Compound, Functional, Remark, Result
gas-phase reaction MoCl3(NMe2)2 → MoCl2(NMe2)2 + Cl, PBE0-D3(BJ), a ground state's spin is unsure, DH_298 (bond dissociation enthalpy) 284.8 kJ/mol; reaction entropy at 298 K and 1 bar 122 J/(mol K)
gas-phase reaction Al(NEtMe)3 → Al(NEtMe)2 + NEtMe, PBE0-D3(BJ), not checked against measurements, DH_298 (bond dissociation enthalpy) 360.2 kJ/mol; reaction entropy at 298 K and 1 bar 200 J/(mol K)
the gas-phase reaction SiCpCl3 → SiCl3 + Cp, ωB97M-V//PBE0-D3(BJ) in PySCF, not checked against measurements, DH_298 (bond dissociation enthalpy) 320.9 kJ/mol
gas-phase reaction W(NEt2)6 → W(NEt2)5 + NEt2, ωB97M-V//PBE0-D3(BJ), not checked against measurements, DH_298 (bond dissociation enthalpy) 155.9 kJ/mol; Gibbs free energy of reaction at 298 K and 1 bar 79 kJ/mol; Gibbs free energy of reaction at 500 K and 1 bar 28 kJ/mol; Gibbs free energy of reaction at 700 K and 1 bar -21 kJ/mol